Simulation summary

PET-OMat-S (machine-learned potential) predicts that BaSn₂Te₃ (space group P3̄m1) has a ΔE_f of -0.75 eV/atom.
HSE06 predicts that In3Ga2As4Sb (space group R3m) has a theoretical energy of the lowest unoccupied state relative to the highest occupied state of 0.000 eV.
PBEsol gives NiSn₄ (space group P4/nbm) an electronic density of states near the Fermi level (within about 0.4 eV) of 0.480 states/eV per atom.
PET-OMat-S (machine-learned potential) predicts that BaSb (space group P1̄) has a V/N of 41.0 Å³/atom.
vdW-DF2 predicts that MnAgIn₂Se₂S₂ (space group Fmm2) has a magnetic moment per atom of 0.53 μ_B/atom.
r2SCAN gives Ag(Sr) in cubic perovskite SrSiO₃ (1 in 8) a length of lattice vector a of 3.651 Å, an average distance from the dopant site to its 12 nearest neighbors of 2.594 Å and a relative change in volume per atom of -0.550 %.
r2SCAN predicts that H(O) (next to 4 Y) in Y₂Mo₂O₇ (space group Fd3̄m) (1 in 28) has an electronic density of states near the Fermi level (within about 0.4 eV) of 0.231 states/eV per atom, a spin polarization near the Fermi level of 99.89 %, a net spin magnetization integrated over the cell of 17 μB and a highest spin moment of any atom of 1.398 μB.
r2SCAN gives Ti(Y) in YScPt (space group P31m) (1 in 9) a substitution energy of 1.20 eV.
r2SCAN predicts that Au(Cu) in Sr₂CuF₆ (space group Cmce) (1 in 4) (remark: doubtful) has a net spin magnetization integrated over the cell of 0.000 μB and a highest spin moment of any atom of 0.773 μB.
PET-OMat-S (machine-learned potential) gives Fe₂Pd₃Au (space group P4/mmm) a min. optical phonon freq. at Γ (imag. as negative) of 61.14 cm-1.
HSE06 predicts that a (001) slab of CeRuSn (space group C2/m) (4.8 Å film) has a work function φ of 3.38 eV.
HSEsol gives a (100) slab of Ir₅Pt (space group Cmmm) (7.7 Å film) a work function φ of 5.87 eV.
r2SCAN predicts that Rb₄IrO₄ (space group C2/m) has a highest spin moment of any atom of 1.361 μB.
HSE06 gives a (010) slab of Sr₂FeNbO₆ (space group P2₁/c) (11.1 Å film) (remark: not the ground state) an average distance from each atom to its closest neighbor of 2.016 Å, a geometric slab thickness excluding atomic radii of 10.42 Å and a closest atom–atom distance of 1.779 Å.
HISS predicts that the (11-20) surface of InMnGaF6 (space group P312) (10.9 Å film) has a theoretical band gap of 5.13 eV.
PBEsol+D3 predicts that the (010) surface of Ca2SnSe4 (space group Pbam) (11.7 Å film) has an E_vac − E_CBM of 4.51 eV.
PBEsol+DMFT predicts that VInGa₃ (space group R3̄m) has a largest persistent d-electron local moment in the paramagnet of 0.580 μB, a largest equal-time local magnetic moment of any d shell of 1.897 μB and a mass enhancement factor of 1.410.
r2SCAN predicts that P(Se) in ordered Cd₀.₅Zn₀.₅Se₀.₅Te₀.₅ (space group R3m) (14.3% P) has a length of lattice vector a of 4.240 Å, a cell parameter along the c axis of 21.73 Å, an average distance from the dopant site to its 4 nearest neighbors of 2.377 Å and a relative change in volume per atom of -1.918 %.
PBEsol gives a (010) slab of YRhGa (space group Pnma) (8.5 Å film) a surface energy σ of 1.55 J/m².
HISS gives a (100) slab of PdPb₂ (space group I4/mcm) (17.2 Å film) an electronic density of states near the Fermi level (within about 0.2 eV) of 0.427 states/eV per atom.
optPBE-vdW gives a (101̄0) slab of SrGa₅ (space group P6/mmm) (11.8 Å film) a work function φ of 4.20 eV.
r2SCAN gives V(Cd)⁰ (site 3 of 3) in ordered Cd₀.₃₇₅Hg₀.₅Zn₀.₁₂₅Te (space group Pm) (32-atom cell) a theoretical largest energy gap near the Fermi level of 0.376 eV and a theoretical energy of the lowest unoccupied state relative to the highest occupied state of 0.000 eV.
PBEsol gives a sheet of NpSeO₅ a valence band maximum below the vacuum level of 5.58 eV.
r2SCAN+SOC gives V(La)⁰ (next to 3 Pd) in La₈PtPd₅ (space group I4̄) (28-atom cell) an electronic density of states near the Fermi level (within about 0.4 eV) of 0.859 states/eV per atom.
r2SCAN+D3(BJ)-ATM gives a (010) slab of CuNbO₃ (space group P1̄) (4.5 Å film) a valence band maximum below the vacuum level of 5.58 eV.
WC predicts that a (010) slab of Ag₃Cd₂BiO₆ (space group C2/m) (5.1 Å film) has a valence band maximum below the vacuum level of 5.17 eV.
r2SCAN+rVV10+SOC gives a sheet of WSTe (space group R3m) (4 layers) an average electron effective mass of 0.59 m_e.
r2SCAN+rVV10 gives S(Br) in CsScCdBr₆ (space group P312) (1 in 18) a theoretical largest energy gap near the Fermi level of 1.845 eV and a theoretical energy of the lowest unoccupied state relative to the highest occupied state of 1.190 eV.
r2SCAN predicts that P(Si) (site 2 of 3) in VSiC₂ (space group P3m1) (1 in 12) has a substitution energy of 0.70 eV.
PBEsol gives the (110) surface of FeN4 (space group P-1) (7.1 Å film) a magnetic moment per atom of 0.00 μ_B/atom.
EV93 predicts that a (110) slab of HfZrRuCo (space group F4̄3m) (4.5 Å film) has an electronic density of states near the Fermi level (within about 0.2 eV) of 0.839 states/eV per atom, a spin polarization near the Fermi level of -1.22 % and a highest spin moment of any atom of 0.344 μB.
HSE06 gives a (112̄0) slab of Ba₃SnN (space group P6₃/mmc) (11.3 Å film) a theoretical band gap of 0.00 eV.